Calculated properties

Task: estimate the r2SCAN result for Ti4TaRh3 (No. 123).
Answer: average volume per atom 15 Å³ per atom